Simulation summary

rev-vdW-DF2 run on CH2OH on F-precovered Mo(110) (10.7 F/nm²), supercell area of 1.12 nm² (remark: the layer rearranges into a higher form than its reference, and a lower one may exist; the layer has a lower arrangement that the search missed) finished: shortest bond from adsorbate C to surface Mo = 2.39 Å, shortest bond from adsorbate O to surface Mo = 2.17 Å, C-H bond length within the adsorbate = 1.10 Å, C-O bond length within the adsorbate = 1.46 Å, O-H bond length within the adsorbate = 0.99 Å